transition-state theory on rev-vdW-DF2//r2SCAN+rVV10 run on amorphous Si3N4 with 4.3 NH2 and 4.3 NH per nm², reaction N-H* + SiMe2(nOct)(NMe2) → N-SiMe2(nOct)* + HNMe2 (SiMe2(nOct)(NMe2) = (dimethylamino)dimethyl(octyl)silane), 2.33 nm² cell, gas at 10 Pa (remark: this method missed its lab check on sticking probabilities; its edge-sharing tetrahedra may be unusually reactive; one patch of a glass that a learned potential made; the slab has a lower form) finished: activation energy for reaction out of the adsorbed state from the Arrhenius equation at 250 °C = 1.42 eV, common logarithm of the forward reaction rate coefficient (per second, from the adsorbed state) at 250 °C = -2.5, log10(k_rev/s⁻¹) at 250 °C = -4.3, log10 of the reaction probability per surface collision at 250 °C = -14.4